First-principles data

the InGaAs2 (110) surface in #26 (film thickness 7.2 Å) was studied in PBEsol, where its ionization energy equals 4.98 eV.